* V₂Cr₃ (I4/mmm): r2SCAN bare conduction-electron plasma energy E_p 4.97 eV, smallest eigenvalue of the unscreened plasma frequency tensor 3.46 eV, lowest plasmon energy ħω_pl 10.32 eV, solar absorptivity of the opaque material 43 %, light transmittance τ_v of a 10 nm layer 13 %, hyperbolic bandwidth 0.00 eV
* Y₂ScAuC (P4/mmm): r2SCAN bare conduction-electron plasma energy E_p 3.06 eV, smallest eigenvalue of the unscreened plasma frequency tensor 2.73 eV, lowest plasmon energy ħω_pl 12.63 eV, solar absorptivity of the opaque material 53 %, light transmittance τ_v of a 10 nm layer 37 %, hyperbolic bandwidth 0.00 eV
* MgZnGa₃ (P2₁/m): r2SCAN bare conduction-electron plasma energy E_p 7.20 eV, smallest eigenvalue of the unscreened plasma frequency tensor 6.25 eV, lowest plasmon energy ħω_pl 13.26 eV, −ε′/ε″ (633 nm) 1.2, solar absorptivity of the opaque material 18 %, light transmittance τ_v of a 10 nm layer 10 %
* YCo₂P₂ (P4/nmm): r2SCAN bare conduction-electron plasma energy E_p 4.18 eV, smallest eigenvalue of the unscreened plasma frequency tensor 2.74 eV, lowest plasmon energy ħω_pl 19.64 eV, solar absorptivity of the opaque material 49 %, light transmittance τ_v of a 10 nm layer 29 %, hyperbolic bandwidth 0.00 eV
* ThPt2 (I4/mmm): r2SCAN bare conduction-electron plasma energy E_p 5.20 eV, smallest eigenvalue of the unscreened plasma frequency tensor 4.30 eV, lowest plasmon energy ħω_pl 1.02 eV, spectral width of the transmission window above the plasmon 0.00 eV, solar absorptivity of the opaque material 48 %, light transmittance τ_v of a 10 nm layer 20 %
* ScPt₅ (C2/m): r2SCAN bare conduction-electron plasma energy E_p 3.97 eV, smallest eigenvalue of the unscreened plasma frequency tensor 3.39 eV, lowest plasmon energy ħω_pl 11.84 eV, −ε′/ε″ (633 nm) 0.12, solar absorptivity of the opaque material 35 %, light transmittance τ_v of a 10 nm layer 17 %
* La4Pd12P (I4mm): r2SCAN bare conduction-electron plasma energy E_p 2.97 eV, lowest plasmon energy ħω_pl 10.39 eV, solar absorptivity of the opaque material 51 %, light transmittance τ_v of a 10 nm layer 27 %, hyperbolic bandwidth 0.00 eV, ⟨ε_2^inter⟩ (800–2500 nm) 22
* CeB₂C (R-3m): r2SCAN bare conduction-electron plasma energy E_p 2.16 eV, smallest eigenvalue of the unscreened plasma frequency tensor 1.56 eV, lowest plasmon energy ħω_pl 17.23 eV, solar absorptivity of the opaque material 51 %, light transmittance τ_v of a 10 nm layer 28 %, hyperbolic bandwidth 0.00 eV
* Zr₄CNS₂ (P-3m1): r2SCAN bare conduction-electron plasma energy E_p 4.20 eV, smallest eigenvalue of the unscreened plasma frequency tensor 2.91 eV, lowest plasmon energy ħω_pl 19.92 eV, −ε′/ε″ (633 nm) 0.22, solar absorptivity of the opaque material 44 %, light transmittance τ_v of a 10 nm layer 35 %
* Ni3In2Se2 (R-3m): r2SCAN bare conduction-electron plasma energy E_p 3.16 eV, smallest eigenvalue of the unscreened plasma frequency tensor 2.49 eV, solar absorptivity of the opaque material 52 %, light transmittance τ_v of a 10 nm layer 34 %, ⟨ε_2^inter⟩ (800–2500 nm) 18
* antiperovskite Nd₃InC: r2SCAN bare conduction-electron plasma energy E_p 1.60 eV, lowest plasmon energy ħω_pl 7.27 eV, solar absorptivity of the opaque material 52 %, light transmittance τ_v of a 10 nm layer 23 %, ⟨ε_2^inter⟩ (800–2500 nm) 22
* Yb3Zn11 (Immm): r2SCAN bare conduction-electron plasma energy E_p 3.82 eV, smallest eigenvalue of the unscreened plasma frequency tensor 3.46 eV, lowest plasmon energy ħω_pl 12.72 eV, −ε′/ε″ (633 nm) 0.72, solar absorptivity of the opaque material 31 %, light transmittance τ_v of a 10 nm layer 23 %
* Zr₂Rh₂Cu₂InAl (P-4m2): r2SCAN bare conduction-electron plasma energy E_p 3.85 eV, lowest plasmon energy ħω_pl 14.38 eV, solar absorptivity of the opaque material 48 %, light transmittance τ_v of a 10 nm layer 27 %, hyperbolic bandwidth 0.00 eV, ⟨ε_2^inter⟩ (800–2500 nm) 24
* Hf₂ZnIn (I4/mmm): r2SCAN bare conduction-electron plasma energy E_p 4.60 eV, smallest eigenvalue of the unscreened plasma frequency tensor 3.54 eV, lowest plasmon energy ħω_pl 14.09 eV, −ε′/ε″ (633 nm) 0.00, solar absorptivity of the opaque material 44 %, light transmittance τ_v of a 10 nm layer 31 %
* LaOs4As12 (Im-3): r2SCAN bare conduction-electron plasma energy E_p 2.00 eV, lowest plasmon energy ħω_pl 18.33 eV, solar absorptivity of the opaque material 57 %, light transmittance τ_v of a 10 nm layer 25 %, ⟨ε_2^inter⟩ (800–2500 nm) 4.1
* NiAs-type rhodium monotelluride: r2SCAN bare conduction-electron plasma energy E_p 5.71 eV, smallest eigenvalue of the unscreened plasma frequency tensor 5.19 eV, lowest plasmon energy ħω_pl 6.98 eV, −ε′/ε″ (633 nm) 0.47, solar absorptivity of the opaque material 35 %, light transmittance τ_v of a 10 nm layer 35 %
* Ag8Zn4Bi (I4/mmm): r2SCAN bare conduction-electron plasma energy E_p 4.99 eV, smallest eigenvalue of the unscreened plasma frequency tensor 4.94 eV, lowest plasmon energy ħω_pl 9.17 eV, −ε′/ε″ (633 nm) 0.27, solar absorptivity of the opaque material 31 %, light transmittance τ_v of a 10 nm layer 17 %
* Sc₅HfAu₆ (Immm): r2SCAN bare conduction-electron plasma energy E_p 4.29 eV, smallest eigenvalue of the unscreened plasma frequency tensor 3.46 eV, lowest plasmon energy ħω_pl 12.16 eV, −ε′/ε″ (633 nm) 0.27, solar absorptivity of the opaque material 44 %, light transmittance τ_v of a 10 nm layer 53 %
* HfZr₃O (Pm-3m): r2SCAN bare conduction-electron plasma energy E_p 4.62 eV, lowest plasmon energy ħω_pl 8.87 eV, solar absorptivity of the opaque material 40 %, light transmittance τ_v of a 10 nm layer 15 %, ⟨ε_2^inter⟩ (800–2500 nm) 31
* ScSeS (P2₁): r2SCAN bare conduction-electron plasma energy E_p 3.82 eV, smallest eigenvalue of the unscreened plasma frequency tensor 0.11 eV, lowest plasmon energy ħω_pl 1.84 eV, onset of interband transitions 1.73 eV, spectral width of the transmission window above the plasmon 0.00 eV, solar absorptivity of the opaque material 61 %
* Au₃GeBi₂ (Imm2): r2SCAN bare conduction-electron plasma energy E_p 6.13 eV, smallest eigenvalue of the unscreened plasma frequency tensor 5.18 eV, lowest plasmon energy ħω_pl 11.11 eV, −ε′/ε″ (633 nm) 0.68, solar absorptivity of the opaque material 25 %, light transmittance τ_v of a 10 nm layer 15 %
* La2Zn2Al3 (C2/m): r2SCAN bare conduction-electron plasma energy E_p 3.56 eV, smallest eigenvalue of the unscreened plasma frequency tensor 3.27 eV, lowest plasmon energy ħω_pl 12.73 eV, −ε′/ε″ (633 nm) 0.01, solar absorptivity of the opaque material 40 %, light transmittance τ_v of a 10 nm layer 16 %
* PdPt₂B (Pnma): r2SCAN bare conduction-electron plasma energy E_p 4.49 eV, smallest eigenvalue of the unscreened plasma frequency tensor 3.44 eV, lowest plasmon energy ħω_pl 22.94 eV, −ε′/ε″ (633 nm) 0.28, solar absorptivity of the opaque material 37 %, light transmittance τ_v of a 10 nm layer 25 %
* Ca₃Zn₂Ga₉ (Immm): r2SCAN bare conduction-electron plasma energy E_p 5.01 eV, smallest eigenvalue of the unscreened plasma frequency tensor 4.60 eV, lowest plasmon energy ħω_pl 13.39 eV, solar absorptivity of the opaque material 33 %, light transmittance τ_v of a 10 nm layer 14 %, hyperbolic bandwidth 0.00 eV
* CaPd2Au5 (Pbam): r2SCAN bare conduction-electron plasma energy E_p 4.78 eV, smallest eigenvalue of the unscreened plasma frequency tensor 4.33 eV, −ε′/ε″ (633 nm) 0.37, solar absorptivity of the opaque material 37 %, light transmittance τ_v of a 10 nm layer 31 %, hyperbolic bandwidth 0.00 eV
* Ir₃PdAl₄ (P4/mmm): r2SCAN bare conduction-electron plasma energy E_p 4.51 eV, smallest eigenvalue of the unscreened plasma frequency tensor 4.07 eV, lowest plasmon energy ħω_pl 21.22 eV, −ε′/ε″ (633 nm) 0.23, solar absorptivity of the opaque material 42 %, light transmittance τ_v of a 10 nm layer 41 %
* Ba₈PdAu₄ (R-3m): r2SCAN bare conduction-electron plasma energy E_p 1.90 eV, smallest eigenvalue of the unscreened plasma frequency tensor 1.82 eV, lowest plasmon energy ħω_pl 3.02 eV, spectral width of the transmission window above the plasmon 0.00 eV, −ε′/ε″ (633 nm) 0.75, solar absorptivity of the opaque material 43 %
* La₂Ir₃PdAl₄ (P-4m2): r2SCAN bare conduction-electron plasma energy E_p 3.84 eV, smallest eigenvalue of the unscreened plasma frequency tensor 3.09 eV, lowest plasmon energy ħω_pl 14.58 eV, solar absorptivity of the opaque material 41 %, light transmittance τ_v of a 10 nm layer 25 %, hyperbolic bandwidth 0.00 eV
* Ti6C4As (Cmcm): r2SCAN bare conduction-electron plasma energy E_p 2.42 eV, smallest eigenvalue of the unscreened plasma frequency tensor 1.63 eV, lowest plasmon energy ħω_pl 21.23 eV, solar absorptivity of the opaque material 49 %, light transmittance τ_v of a 10 nm layer 25 %, hyperbolic bandwidth 0.00 eV
* ordered Mg₀.₂₅Zn₀.₇₅ (R-3m): r2SCAN bare conduction-electron plasma energy E_p 6.14 eV, smallest eigenvalue of the unscreened plasma frequency tensor 6.02 eV, lowest plasmon energy ħω_pl 11.97 eV, −ε′/ε″ (633 nm) 0.78, solar absorptivity of the opaque material 23 %, light transmittance τ_v of a 10 nm layer 11 %
* CaPd₂Al₂ (P4/nmm): r2SCAN bare conduction-electron plasma energy E_p 5.29 eV, smallest eigenvalue of the unscreened plasma frequency tensor 4.38 eV, lowest plasmon energy ħω_pl 11.31 eV, −ε′/ε″ (633 nm) 1.6, solar absorptivity of the opaque material 24 %, light transmittance τ_v of a 10 nm layer 40 %
* PdAgAuAl (P4mm): r2SCAN bare conduction-electron plasma energy E_p 7.28 eV, −ε′/ε″ (633 nm) 2.0, solar absorptivity of the opaque material 24 %, light transmittance τ_v of a 10 nm layer 41 %, hyperbolic bandwidth 0.00 eV, ⟨ε_2^inter⟩ (800–2500 nm) 35